When a free-standing 1.09 nm thick (110) film of TaN (Fm-3m) (7 atomic layers, 300 K, current along [1-10], by projection on atomic spheres) is calculated with r2SCAN (remark: magnetic here, unlike the bulk, perhaps spuriously), the proportion of the total ballistic conductance G_bal on the Ta and N atoms of plane 1 from the top is 17.7 %, the proportion of the total ballistic conductance G_bal on the Ta and N atoms of plane 2 from the top is 12.4 %, the proportion of the total ballistic conductance G_bal on the Ta and N atoms of plane 3 from the top is 12.2 % and the proportion of the total ballistic conductance G_bal on the Ta and N atoms of plane 4 from the top is 15.3 %.